Computed values

Crystal & Case & Functional & Remark & Shortest bond from adsorbate W to surface Si [Å] & Shortest bond from adsorbate W to surface W [Å] & Shortest bond from adsorbate Cl to surface Si [Å] & Shortest bond from adsorbate O to surface Si [Å] & Shortest bond from adsorbate O to surface W [Å] & Longest W-Cl bond length within the adsorbate [Å] \\
\hline
adsorbed WOCl3 on tetragonal WSi2(112) (Si termination, 12.1 O/nm² preadsorbed) & supercell area of 1.24 nm² & rev-vdW-DF2 & the surface itself rearranges; the layer rearranges into a higher form than its reference, and a lower one may exist; an adsorbed state may be short-lived; may include a further rebuilding of the surface & 2.50 & 2.97 & 2.11 & 1.72 & 2.16 & 2.86 \\